{"compound": "TiNi₅", "space_group": "C2/m", "method": "r2SCAN", "minimum distance from Ni to any other atom [Å]": 2.461}